DFT results

BiLiO3 (Pnna) was studied in r2SCAN+U, where its magnetic moment equals 0.00 μ_B/atom.
Sc3Hf2N5 (C2/m) was studied in DFT (r2SCAN), where its magnetic moment equals 0.00 μ_B/atom.
YIr (Cmcm) was studied in DFT (r2SCAN), where its magnetic moment equals 0.00 μ_B/atom.
Within r2SCAN+rVV10, Cu5NaS3 (P6322) is found to have a magnetic moment of 0.00 μ_B/atom.
Within DFT (r2SCAN), AlKO2 (R-3m) is found to have a magnetic moment of 0.00 μ_B/atom.
Within r2SCAN+rVV10, BaPb2Se2Te (P-3m1) is found to have a magnetic moment of 0.00 μ_B/atom.
Ru2SnTm2 (P4/mbm) was studied in DFT (r2SCAN) (remark: 4f moments left out), where its magnetic moment equals 0.00 μ_B/atom.
AlF4H2NaSr (P321) was studied in r2SCAN+rVV10, where its magnetic moment equals 0.00 μ_B/atom.